DFT results

According to PBEsol, LaBiIn2O6 (Pmn2_1) (biaxial ε_∥ = +0.5%, (010) plane) has an optical transition energy (median) of 6.301 eV, a strain energy per atom of 0.335 meV/atom and a mean in-plane stress (negative in compression) of 0.977 GPa.